DFT results

Crystal & Space group & System & Theory & Result \\
\hline
Hf2Nb2C3N & Pmmm & - & DFT (PBEsol) & volume 11 Å³ per atom \\
Cu2SnCl6 & R3 & - & DD-r2SCANH & calculated smallest direct gap 2.805 eV \\
Ti2PtRe & P4/mmm & - & DFT (PBEsol) & density of states within about 0.2 eV of the Fermi level 0.626 states/eV per atom; mean Fermi velocity 4.052 10⁵ m/s; Drude plasma energy (mean over directions) 4.707 eV; Drude plasma energy (in the basal plane) 4.300 eV; Drude plasma energy (along c) 5.431 eV; resistivity times mean free path, ρλ (mean over directions) 10.52 10⁻¹⁶ Ω m² \\
half-Heusler TaPtGa & - & uniaxially strained by +2% along [110] & PET-OMAD-S (machine-learned potential) & energy relative to the unstrained cell 4.272 meV/atom; uniaxial stress, positive in tension 3.904 GPa \\